Simulation summary

At the r²SCAN+rVV10 level, orthorhombic Fr2 Pd3 S6 U1 (Fmmm, #69) shows a saturation magnetic polarisation J<sub>s</sub> of 0.072 T.
At the DFT (r2SCAN) level, CeCm<sub>3</sub>N<sub>4</sub> (#65) shows a mean atomic volume of 16.0 Å³ per atom.
At the r²SCAN+rVV10 shifted to the HSE06 gap level, Rb<sub>3</sub>VTe<sub>3</sub>Se (#160) shows a RI at 589 nm (polarization ⊥ c) of 2.84 and a real part of the refractive index for E ∥ c at 589 nm of 2.76.
At the DFT (r2SCAN) level, Zr<sub>6</sub>NiSn<sub>2</sub>H<sub>10</sub> (#190) shows a spectral reflectance R(λ) at 450 nm of 48 %, a spectral reflectance R(λ) at 550 nm of 49 %, a spectral reflectance R(λ) at 633 nm of 51 % and a spectral reflectance R(λ) at 650 nm of 51 %.